β-Si₃N₄(0001) surface with 6.0 NH₂ groups and 6.0 NH groups per nm², etch step (*N)2SiF2 + HF(g) + MeOH(g) → (*N)SiF3 + *NH + CH3OH(g) (HF breaking the Si-N back bond, with MeOH as the proton's relay; once the site has reacted with 1 HF; the site also has a dative bond to *NH2), 1.50 nm² cell | rev-vdW-DF2//r2SCAN+rVV10 (remark: not checked against measurements; other bonds change too) | ΔE_rxn (separated reactants → separated products, best site found): -1.27 eV
Fd-3m Ge with [Ga_Ge] = 1.4×10²¹ cm⁻³ (3.12% of lattice sites), periodic array of neutral dopants, at the undoped r2SCAN lattice, no spin-orbit coupling, conduction band edge taken at L | LAK on r2SCAN geometries (remark: not checked against measurements) | hole Fermi energy measured down from the top of the valence band: 0.473 eV | EC − EF: 1.184 eV
La-doped tetragonal (P42/nmc) Hf₀.₅Zr₀.₅O₂ with La on 6.25% of cation sites and compensating vacancies on 1.56% of O sites, clamped to the polar phase's (001) plane at -1% biaxial strain, in its own lowest orientation, one quasi-random Hf15Zr15La2O63 cell | r2SCAN+rVV10 (remark: the tetragonal cell is distorted, and is tetragonal only on average) | mass per unit volume: 8.225 g cm⁻³ | ω_eff of the polar phonons: 186 cm-1
wurtzite CoO(0001) with 5.7 bridging OH per nm² (a model of cobalt's native oxide), reaction O-H* + Hf(OiPr)4 → O-Hf(OiPr)3* + iPrOH (Hf(OiPr)4 = tetraisopropoxohafnium), 1.40 nm² cell, gas at 10 Pa | transition-state theory on optB88-vdW//r2SCAN+rVV10 (remark: r2SCAN+rVV10 missed its lab check on sticking probabilities; includes a rearrangement of the surface; this method nearly closes the oxide's gap) | log10 of the site-normalized net reaction rate in s⁻¹ at 150 °C, with competing channels neglected: 4.1 | log10 of the site-normalized net reaction rate in s⁻¹ at 250 °C, with competing channels neglected: 4.1 | log10 of the site-normalized net reaction rate in s⁻¹ at 350 °C, with competing channels neglected: 4.0 | log10 of the site-normalized net reaction rate in s⁻¹ at 450 °C, with competing channels neglected: 4.0
the gas-phase reaction [Au(Me-amd)]2 → 2 Au(Me-amd), Me-amd: N,N'-dimethylacetamidinato | ωB97M-V//PBE0-D3(BJ) (remark: not checked against measurements) | reaction enthalpy for dissociation at 298 K: 470.5 kJ/mol | reaction Gibbs free energy at 298 K and 1 bar: 404 kJ/mol | reaction Gibbs free energy at 500 K and 1 bar: 356 kJ/mol | reaction Gibbs free energy at 700 K and 1 bar: 308 kJ/mol
Ta (tantalum metal) (Im-3m, #229), in tension along [221], other stresses relaxed | DFT-r2SCAN | deformation energy ΔE at 15% strain in tension: 166.6 meV/atom | deformation energy ΔE at 17.5% strain in tension: 213.9 meV/atom | deformation energy ΔE at 20% strain in tension: 266.7 meV/atom
Ru(0001) (clean), band of the in-plane vibration of H bonded to three Ru (the higher in wavenumber of 2 such; one mode per cell) at the reacting site after the step NH3 → NH2* + H* (NH3 dissociates at a bond to H), 1.0 nm² cell | rev-vdW-DF2 (remark: such values missed their lab check in r2SCAN+rVV10; the product may have lower forms) | harmonic wavenumber: 823 cm-1
polar orthorhombic (Pca21) ZrO2 with Y on 6.25% of the cation sites, compensating vacancies on 1.56% of the O sites and uncompensated vacancies on 1.56% of the O sites, stress-free, one quasi-random Zr30Y2O62 cell | r2SCAN+rVV10 | average volume per cation: 34.16 Å³ | mean polar off-site displacement of the anion sublattice from fluorite: 0.270 Å
α-cristobalite SiO₂(101) at a surface fluorine density of 4.9 nm⁻², ligand transfer F* + Si(CH3)4 → CH3* + SiF(CH3)3, which hands CH3 to a top Si atom (originally bonded to 3 O and 1 F), 1.63 nm² cell | ωB97M-V//r2SCAN+rVV10 with a CCSD(T) cluster correction (remark: r2SCAN+rVV10 missed its lab check on barriers) | forward activation barrier starting from the adsorbed reactant: 2.76 eV | transition-state energy vs. reactants at infinite separation: 2.40 eV | ETS − E_products(ads): 3.00 eV | effective barrier including desorption, defined as the largest rise from any state to a later state: 2.76 eV
bare TiSi₂ (001) substrate (C54 phase), C atom (bonded to H and 2 C; 3.0 Å above the adsorbate-free surface's top heavy atom) of intact adsorbed pyridine, coverage 0.64 per nm² | PBEsol ΔSCF on r2SCAN+rVV10 geometries (remark: its lab check passed, but had no case like this; the thin slab distorts; the surface is metastable, as it has a lower form) | binding energy Eb of the carbon 1s level with respect to the Fermi energy after calibration to one experimental line: 284.37 eV
gaseous MnI3⁺, sextet, rearranged, cation of: manganese triiodide | ωB97X-D3(BJ) | Hirshfeld charge on Mn: 0.42 e | minimum Hirshfeld atomic charge q(I): -0.07 e | maximum Hirshfeld partial charge among the I atoms: 0.32 e | Hirshfeld spin density on Mn: 4.67 | min. Hirshfeld spin on one I atom: 0.08 | maximum Hirshfeld net spin (α − β) at any one iodine centre: 0.18
the gas-phase dissociative ionization e⁻ + NiOF → NiO + F⁺ + 2 e⁻ | B2GP-PLYP-D3(BJ)//ωB97X-D3(BJ) (remark: not checked against measurements; the double hybrid and the other functionals disagree; spin-contaminated) | 0 K thermochemical threshold energy: 22.96 eV